DFT results

compound, case, functional, shortest bond from adsorbate Al to surface Al [Å], shortest bond from adsorbate C to surface Al [Å], shortest bond from adsorbate N to surface Al [Å], longest Al-C bond length within the adsorbate [Å], longest C-C bond length within the adsorbate [Å], longest Al-N bond length within the adsorbate [Å]
Al(CH3CH(CH2)CH3)(iPr-amd) adsorbed on Al-terminated θ-CuAl2(001), "iPr-amd: N,N'-diisopropylacetamidinate", rev-vdW-DF2, 2.57, 2.10, 2.01, 2.52, 1.54, 1.99